Computed values

| formula | space group | system | method | remark | result | experiment |
|---|---|---|---|---|---|---|
| K3Nb6SBr17 | C2/c | - | r²SCAN+rVV10 | - | heat of formation -1.33 eV atom⁻¹ | - |
| LaAl | Cmcm | - | DFT (r2SCAN) | - | bulk elastic modulus 55 GPa | - |
| Li2ZnGeO4 | Pc | - | DFT (r2SCAN) | - | D_calc 4.16 g/cm³; signed distance to the hull of all other phases (positive above) -35 meV atom⁻¹; crystal binding energy relative to isolated atoms 4.53 eV atom⁻¹ | - |
| BaFe2Al9 | P6/mmm | - | DFT (r2SCAN) | - | highest magnetic moment on any atom 1.19 μ_B; μ_0M_s 0.00 T; unsigned degree of spin polarisation at E_F 0.00 %; energy advantage of parallel spin alignment over the best alternative arrangement -27 meV per magnetic atom | - |
| TaRhTe4 | Pmn2_1 | - | r²SCAN+rVV10 | - | bulk elastic modulus 37 GPa | - |
| Zr2SiN (10-11) | P6_3/mmc | - | DFT (r2SCAN) | - | surface energy γ 1.56 J/m^2 | - |
| MgFeGaO4 | Imma | - | r²SCAN+U | - | computed band-gap energy 2.13 eV | - |
| MgSi | Cmcm | - | DFT (r2SCAN) | - | heat of formation -0.01 eV atom⁻¹ | - |
| palmierite-type Ba3Nb2O8 | - | - | hybrid DFT (HSE06) | - | computed smallest direct band-gap energy E_g,dir 6.22 eV; computed E_gap with SO coupling 6.14 eV | - |
| Si2Te3 | P-31m | - | r²SCAN+rVV10 | - | average volume per atom 28.3 Å3/atom | - |
| Hf3Os3GeAs2 | P-62m | - | DFT (r2SCAN) | - | magnetization M 0.00 μB/atom | - |
| tetragonal GeS2 | I-42d | - | r²SCAN+rVV10 | - | bulk elastic modulus 27 GPa | GeS2 (amorphous): bulk modulus 13.5 GPa |
| Bi12TiO20 | I23 | - | hybrid DFT (HSE06) | - | computed band-gap energy 3.46 eV | band gap 3.1 eV (sillenite, single crystal) |
| cubic BAs | F-43m | (211) surface | DFT (r2SCAN) | may be polar | surface energy γ 1.91 J/m^2 | - |
| FeNbS3 | P21/m | - | r²SCAN+rVV10 | - | highest magnetic moment on any atom 2.69 μ_B; μ_0M_s 0.00 T; energy advantage of parallel spin alignment over the best alternative arrangement -116 meV per magnetic atom | - |
| TbAuIn2 | Cmcm | - | DFT (r2SCAN) | - | D_calc 10.63 g/cm³; signed distance to the hull of all other phases (positive above) 47 meV atom⁻¹; D(E_F) 0.41 per eV per atom | - |
| BaSiF6 | F-43m | - | DFT (r2SCAN) | - | bulk elastic modulus 34 GPa | - |
| Rb4BaI6 (05-54) | R-3c | - | r²SCAN+rVV10 | - | surface energy γ 0.22 J/m^2 | - |
| BiRhTe | P2_13 | - | r²SCAN+rVV10 | - | average volume per atom 23.3 Å3/atom | - |
| SnGeS3 | P2_1/c | neutral S vacancy defect, under sulfur-rich conditions | HSE06+D3 | - | formation energy 1.34 eV | - |
| Mn2Ga2Ge | C2/m | - | DFT (r2SCAN) | - | highest magnetic moment on any atom 3.08 μ_B; μ_0M_s 0.00 T; unsigned degree of spin polarisation at E_F 0.00 %; energy advantage of parallel spin alignment over the best alternative arrangement -34 meV per magnetic atom | - |
| Cu3InTe4 | I-42m | (102) surface | DFT (r2SCAN) | on (102), nearest to Te | DFT-r2SCAN reaction barrier for H2 dissociation starting from the free molecule and clean surface 0.829 eV | - |
| Rb3Mo2Cl9 (10-10) | P6_3/mmc | - | the study of adsorption in HSE06+D4 (starting from r²SCAN's structures) | - | adsorption energy E_ads of CO calculated using HSE06 with the D4 dispersion correction -0.19 eV | - |
| BaIn4Te7 | Pmn2_1 | - | the study of doping limits (r²SCAN+rVV10, against HSE06's band edges) | - | n-type Fermi-level pinning position below the conduction band edge 0.45 eV | - |
| BaCo2In9 | P6/mmm | - | r²SCAN+rVV10 | - | A({0001})/A_total from the Wulff construction 3.4 % | - |
| BaSnS3 (1 1 0) | Pnma | - | DFT (r2SCAN) | - | surface energy γ 0.42 J/m^2 | - |
| Zr5Ge4 | Pnma | - | DFT (r2SCAN) | - | lowest E_f (antisite pair) 4.25 eV | - |
| RuB4 (0 0 1) | Pmmn | - | DFT (r2SCAN) | - | surface energy γ 2.35 J/m^2 | - |
| LaMnN2 (1 1 0) | Pmmn | slab: large | DFT (r2SCAN) | - | r2SCAN-calculated oxygen adsorption energy ΔE_O -1.296 eV | - |
| magnesite (MgCO3) | - | B-for-C substitution | r²SCAN+rVV10, against HSE06's band edges | - | ionisation energy of the defect's deepest level with respect to the closer band edge 2.60 eV; dopant acceptor ionisation energy from the valence-band edge 2.60 eV | - |
| Al2S3 | R-3c | - | r²SCAN+rVV10 | with most of the surface rearranged | elongation of the equilibrium morphology 1; flatness of the crystal's equilibrium form 1.43; area fraction of the dominant facet family in the Wulff shape 33 %; Wulff-shape surface energy Σγ_hkl A_hkl/ΣA_hkl 0.67 J/m^2; E_form (5 nm NP) -1.146 eV atom⁻¹; particle sphericity from the Wulff construction 0.91 | - |
| TiP-type ZrP | - | - | DFT (r2SCAN) | - | magnetization M 0.00 μB/atom | - |